SevenNet-0+D3(BJ) (machine-learned potential) gives BiSbSe₃ in #160 (R3m ordering, 50% unlike pairs) a total energy minus that of the R3m configuration in which 33% of pairs are unlike of -4.223 meV/atom. PET-OMAD-S+D3(BJ) (machine-learned potential) gives Al₂SeS in #160 (R3m ordering, 0% unlike pairs) a total energy minus that of the R3m configuration in which 33% of pairs are unlike of -0.557 meV/atom. PET-OMAD-S (machine-learned potential) gives NaScSTe in P21/m (Pm order with 56% unlike pairs) a total energy minus that of the R3m configuration in which 33% of pairs are unlike of -3.990 meV/atom.